Computed values

GaBiSe3 in Ama2
functional: G0W0@r2SCAN
one-shot GW band gap: 2.05 eV

In2Ti7B12 in Fmm2
functional: DFT-PBEsol
net magnetization: 0.0 Bohr magnetons per atom

VHf7Al15BeO40 in P1
functional: r2SCAN0
volumetric mass density: 5.61 g/cc

Y2W3O12 in C2/c
functional: r2SCAN+U
calculated lowest direct bandgap: 4.34 eV

ReNiSbO7 in P-3
functional: r2SCAN+U+rVV10
net magnetization: 0.0 Bohr magnetons per atom

Ag32OsO2(N2SO2)7N2 in P1
functional: r2SCANh
atomic volume: 15 Å³/atom

Cu3Rh4V in C2/m
functional: DFT-r2SCAN
shear modulus of elasticity: 80 GPa
E: 213 GPa

In8Te in P-3m1
functional: r2SCAN+rVV10
incompressibility: 41 GPa